| Formula | Case | Functional | Remark | Result |
|---|---|---|---|---|
| centrosymmetric orthorhombic (Pbcn) Hf0.75Zr0.25O2 with Mg dopants on 6.25% of the metal sites and dopant-compensating vacancies on 3.12% of the O sites | stress-free, Hf23Zr7Mg2O62 SQS supercell, one configuration | r²SCAN+rVV10 | not checked against measurements | calculated electronic band gap (counting any defect levels) 4.29 eV |
| perovskite-phase SrTiO3 with Na occupying 4 of the Sr sites and Ta occupying 4 of the Ti sites in 8 formula units | single SQS, zero stress, space group P1 | DD-PBE0 on r²SCAN+rVV10 geometries | not checked against measurements | calculated electronic band gap 3.84 eV |
| wurtzite Al0.75Sc0.25N doped with Zr (6.25% of cation sites), charge-compensated by cation vacancies (2.08% of cation sites) | (0001) film, in-plane biaxial strain -3%, a single quasi-random Al32Sc12Zr3N48 configuration, best (lowest) unconstrained path found for reversing P in 48 f.u. | HSE06 on r²SCAN+rVV10 geometries | - | calculated electronic band gap (at the transition state) 3.56 eV |
| w-AlN:(Zn,O) with Zn substituting 4.17% of cations and O substituting 4.17% of anions | stress-free, Al46Zn2N46O2 SQS supercell, one configuration | HSE06 on r²SCAN+rVV10 geometries | this method missed its lab check | calculated electronic band gap (counting any defect levels) 5.19 eV |
| α-PbO2-type TiO2 with 2 Al for Ti and 1 Mo for Ti in 16 formula units | lowest arrangement found, stress-free, space group P1 | HSE06 on r²SCAN+rVV10 geometries | not checked against measurements; the α-PbO2-type cell's phonons weren't tested | calculated electronic band gap 3.57 eV |
| an SnS-type monolayer of SnSiSSe (Si and S above, Sn and Se below) | relaxed from a polar start | HSE06 on r²SCAN+rVV10 geometries | not checked against measurements; another form is lower than the polar one | calculated electronic band gap 1.25 eV |
| polar orthorhombic (Pca21) HfO2 with Y on 6.25% of the cation sites and compensating vacancies on 1.56% of the O sites | epitaxial constraint: polar phase (111), biaxial strain +1%, orientation of lowest energy for this phase, 1 SQS, Hf30Y2O63 | HSE06 on r²SCAN+rVV10 geometries | not checked against measurements | calculated electronic band gap (counting any defect levels) 4.98 eV |
| polar orthorhombic (Pca21) HfO2 with Y on 12.5% of the cation sites and compensating vacancies on 3.12% of the O sites | epitaxial constraint: polar phase (111), biaxial strain +2%, orientation of lowest energy for this phase, 1 SQS, Hf28Y4O62 | DFT-r2SCAN | not checked against measurements | calculated electronic band gap (counting any defect levels) 4.34 eV |
| zinc blende Al0.75Sc0.25N with C on 2.08% of the anion sites and O on 2.08% of the anion sites | stress-free, Al36Sc12CN46O SQS supercell, one configuration | HSE06 on r²SCAN+rVV10 geometries | this method missed its lab check | calculated electronic band gap (counting any defect levels) 3.26 eV |
| scandium-substituted rock-salt MgO with 2 Mg vacancies, 4 Sc for Mg per 16 formula units | lowest in energy of the arrangements tried, relaxed to σij = 0, C2/m space group | DD-PBE0 on r²SCAN+rVV10 geometries | not checked against measurements | calculated electronic band gap 7.26 eV |
| Zn-substituted BeO in the zinc blende structure, with a Zn cation site fraction of 41.7% | stress-free, Be28Zn20O48 SQS supercell, one configuration | HSE06 on r²SCAN+rVV10 geometries | this method missed its lab check | calculated electronic band gap (counting any defect levels) 4.72 eV |
| zinc blende ZnO co-doped with 8.33% Na and 8.33% Y on the cation sites | stress-free, Zn40Na4Y4O48 SQS supercell, one configuration | HSE06 on r²SCAN+rVV10 geometries | this method missed its lab check | calculated electronic band gap (counting any defect levels) 2.60 eV |